Calculated properties

formula	space group	system	functional	result
Be2SnGeP4	I-4	-	r2SCAN	phononic thermal conductivity κ_ph parallel to the crystallographic a axis at 300 K from the BTE at the r2SCAN level 41.44 W/mK; κ_L along b at 300 K (r2SCAN, phonon BTE) 41.44 W/mK; lattice thermal conductivity along the c axis at 300 K (BTE, r2SCAN) 35.66 W/mK; phonon mean free path at 50% cumulative lattice thermal conductivity at 300 K (BTE, r2SCAN) 417.2 nm; Tr(κ_L)/3 of the isotopically pure material at 300 K (BTE, r2SCAN functional) 47.01 W/mK; 4ph scattering rate Γ_4ph normalised by the total rate for heat-carrying modes at 300 K (BTE with r2SCAN force constants) 5.3 %
Zr4Ti4Re	R3	(10-11)-oriented surface	r2SCAN	E_surf 1.7 J/m^2
Re8RuOs	Amm2	-	r2SCAN	magnetization M 0.0 Bohr magnetons per atom
TiGeO4	I-4m2	-	HSE06	atomic volume 11 Å3/atom
Mg4HfW2O12	R-3	-	r2SCAN	crystallographic density D_x 6.82 g/cm^3; decomposition energy (negative if stable) 49 meV atom⁻¹; atomisation energy per atom 6.18 eV atom⁻¹
ordered Hf0.5Ti2.5Sb	P-4m2	-	r2SCAN	crystallographic density D_x 7.41 g/cm^3; decomposition energy (negative if stable) 55 meV atom⁻¹; atomisation energy per atom 4.76 eV atom⁻¹; N(E_F) 0.82 per eV per atom
Ta3Re2Au5	P4/mmm	-	r2SCAN	magnetization M 0.0 Bohr magnetons per atom
Mg2CdCl6	C2/m	temperature: 300	r²SCAN+rVV10	lattice thermal conductivity along the most conductive direction at 300 K (BTE, r2SCAN) 3.61 W/mK; Tr(κ_L)/3 of the isotopically pure material at 300 K (BTE, r2SCAN functional) 2.62 W/mK; 4ph scattering rate Γ_4ph normalised by the total rate for heat-carrying modes at 300 K (BTE with r2SCAN force constants) 7.7 %; phonon mean free path at 50% cumulative lattice thermal conductivity at 300 K (BTE, r2SCAN) 29.0 nm; phononic thermal conductivity κ_ph parallel to the crystallographic a axis at 300 K from the BTE at the r2SCAN level 3.61 W/mK; κ_L along b at 300 K (r2SCAN, phonon BTE) 3.38 W/mK
Li2B3C13	P-6m2	-	r2SCAN	formation enthalpy -0.1 eV atom⁻¹
K2F	P-3m1	(01-11)-oriented surface	r2SCAN	E_surf 0.1 J/m^2
PoTe	P2	-	r²SCAN+rVV10	modulus of rigidity (G) 17 GPa; Young's modulus E 42 GPa
V2Mo	P-3m1	(01-11) surface	r2SCAN	E_surf 2.8 J/m^2